Computed values

Ir 6-atom cluster on α-cristobalite SiO2(101) with 4.9 F per square nanometre (energetically preferred 3D or upright adsorption geometry) was studied in r2SCAN+rVV10, where its d_min(Ir-Ir) in the cluster equals 2.29 Å, its minimum distance to surface O atoms equals 2.36 Å, its net Bader charge of the cluster equals 0.08 e, its net spin magnetisation of the cluster by Hirshfeld partitioning equals 7.7 Bohr magnetons and its binding energy of the cluster to the surface, relative to the free cluster in the same frozen geometry (positive if bound) equals 0.76 eV.